First-principles data

With vdW-DF2, we obtain for N2H4 adsorbed on bare Cu(111) (coverage 1.14 per nm², intact) a shortest bond from adsorbate N to surface Cu of 2.35 Å.